compound; space group; system; theory; remark; substitution energy E_sub [eV]
LaAgZnAs2; #156; Au_Ag, 1 in 6; DFT-PBEsol; -; -0.03
WMoSe4; #187; Fe_Mo, 1 in 4; PBE+D3(BJ); -; 2.28
Sn4As3; R-3m; In substituting for Sn (3-fold site), 1 in 16; PET-OMat-S (machine-learned potential); -; 0.11
D019 MgCd3; P63/mmc; Li substituting for Cd, 1 in 18; DFT-PBEsol; doubtful; -0.50
cubic strontium disilicide; -; Ge_Si, 1 in 16; PET-MAD-S 1.6 (machine-learned potential); -; -0.09
La2Sb2TeS; P4/nmm; Br substituting for S, 1 in 4; PET-OMat-S (machine-learned potential); -; 0.30
LaAu; #63; Cu_Au, under -0.5% of biaxial strain in the (001) plane, 1 in 12; vdW-DF; doubtful: it includes the strain energy of another functional's geometry; 1.34
SnSi4Ge5; #119; Al_Si (site 1 of 2), 1 in 12; DFT-PBE; -; 0.08
β-germanium nitride; #176; Se_N (site 1 of 2), 1 in 16; MS2; doubtful: it includes the strain energy of another functional's geometry; 3.24
Ge6Si; #1; Sb_Ge (site 1 of 12), 1 in 24; MACE-MPA-0 (machine-learned potential); -; 0.46
WHf3Se8; #25; P_Se (site 2 of 4), 1 in 16; r²SCAN+D3(BJ); doubtful; 2.01
cuprostibite (dicopper antimonide); -; Ge_Sb, 1 in 8; DFT-PBE; -; 0.23
Sc5AlN6; #10; O_N (site 3 of 4), 1 in 12; r²SCAN+rVV10; doubtful: it includes the strain energy of another functional's geometry; -2.93
NbTi3O8; #25; Bi_Ti (site 1 of 3), 1 in 6; DFT-PBEsol; -; 4.91
AgCuGa2Se4; #82; Cd_Ag, 1 in 4; PBE+D3(BJ); doubtful: it includes the strain energy of another functional's geometry; 0.15
CoPtSi4; R-3m; Ni substituting for Co, 1 in 4; optB88-vdW; doubtful: it includes the strain energy of another functional's geometry; 0.47
Na2HPO4; P21; N substituting for O (site 4 of 4), 1 in 16; DFT (r2SCAN); -; 5.25
ZrSiC2; #156; vanadium dopant on a Si site (site 2 of 2), 1 in 8; DFT (r2SCAN); -; 0.57
GePtS2Se2; -; Sb_Se in a sheet, 1 in 12; PET-OMat-S (machine-learned potential); -; 0.92
Ba2LaCu2TaO8; #123; Ag_Cu, 1 in 4; DFT-PBEsol; -; 1.07
HgS; P63mc; Sb substituting for Hg (site 2 of 3), 1 in 18; DFT (r2SCAN); -; 1.29
LiMg7; P-6m2; Si substituting for Mg (site 1 of 4), 1 in 28; PET-OMat-S (machine-learned potential); -; 0.36
OsSe2; Pa-3; Bi substituting for Se, 1 in 16; DFT (r2SCAN); doubtful: it includes the strain energy of another functional's geometry; 2.30
Ga4As3P; #215; Sb_P, 1 in 4; DFT-PBEsol; doubtful; 0.66